Task: estimate the r2SCAN+U result for ZnMnTa2O8 (C2).
Answer: mh* at 29° from [10−1] 4.6 m_0, mh at 33° to the (100) plane normal 5.5 m_0 and effective mass of holes in the b direction 7.8 m_0

Q: What does DFT-r2SCAN give for LaCu6Ga4 (P-6m2)?
A: The bare intraband plasma frequency ħω_p is 5.15 eV, the smallest principal value of unscreened ħω_p is 4.72 eV, the first (lowest) plasmon energy is 14.03 eV, the plasmonic quality factor −ε1/ε2 at 633 nm is 0.74, the opaque-surface solar absorptance α_sol is 32 % and the VLT (10 nm film) is 30 %.

Task: estimate the DFT-r2SCAN result for Ba3Zn2In3 (Cmcm).
Answer: electronic density of states at the Fermi level N(EF) 0.54 per eV per atom

Task: estimate the DFT-r2SCAN result for SrCo2Sn8 (Cccm).
Answer: Co–Sn nearest-neighbor distance 2.53 angstrom, shortest Sn–Sn distance 2.91 angstrom and Sr–Sn nearest-neighbor distance 3.46 angstrom

Q: What does DFT-r2SCAN give for TiMnSb (Pnma)?
A: The avg. Bader vol. (Ti) is 12.5 Å3, the avg. Bader vol. (Mn) is 14.4 Å3 and the avg. Bader vol. (Sb) is 28.1 Å3.

Task: estimate the r2SCAN+SOC result for CsK2Au3P2 (R-3m).
Answer: r2SCAN gap with SOC 1.09 eV

Task: estimate the DFT-r2SCAN result for Ca3Ag4Al4 (I-43m).
Answer: bulk modulus 61 GPa

Q: What does DFT-r2SCAN give for Sr2CaPd6PtB2 (R-3m)?
A: The lightness (L*) is 78, the CIE 1976 a* coordinate is 0.00, the colour coordinate b* is 3 and the CIELAB chroma C* is 3.

Task: estimate the r2SCAN+U result for CrVO4 (P21).
Answer: magnetic moment per atom 0.50 μB per atom

Task: estimate the r2SCAN+rVV10 result for C14H12O3 (P-1).
Answer: VB1–VB2 splitting 0.04 eV

Q: What does r2SCAN+rVV10 shifted to the HSE06 gap give for Ba3DyInS6 (R-3c)?
A: The refractive index perpendicular to the c axis at 589 nm is 2.40 and the RI at 589 nm (along c) is 2.51.

Q: What does r2SCAN+U give for AgNi2RuO6 (R3)?
A: The calculated smallest valence-to-conduction band separation at the same k-point is 0.44 eV.

Q: What does DFT-r2SCAN give for La2IrPd3Ge4 (P-4m2)?
A: The reflectance at a wavelength of 450 nm is 44 %, the reflectance at a wavelength of 550 nm is 46 %, the reflectance at a wavelength of 633 nm is 55 % and the reflectance at a wavelength of 650 nm is 55 %.

Q: What does r2SCAN+rVV10 give for Mg2Te3 (C2/c)?
A: The Vzz at the Mg nucleus is 0.86 ×10²¹ V/m², the EFG asymmetry (Mg) is 0.48, the Mg quadrupolar coupling constant CQ (absolute value) is 4.15 MHz and the position of the highest-frequency peak in the magnesium NQR spectrum is 1.20 MHz.

Q: What does r2SCAN+rVV10 give for La2YBi3 (P-3m1) (remark: metallic, and in good metals electrons carry most of the heat)?
A: The ratio of bulk modulus to shear modulus is 1.72, the longitudinal acoustic velocity is 3.51 km/s, the transverse speed of sound is 2.01 km/s, the Debye sound velocity vD is 2.23 km/s, the Debye temperature (ΘD) is 204 K and the minimum lattice contribution to the thermal conductivity is 0.39 W/mK.

Task: estimate the r2SCAN+U result for Rb2PbCuF6 (I4/m).
Answer: average partial charge on rubidium by Bader partitioning 0.90 e, average partial charge on lead by Bader partitioning 1.58 e, average partial charge on copper by Bader partitioning 1.43 e and average partial charge on fluorine by Bader partitioning -0.80 e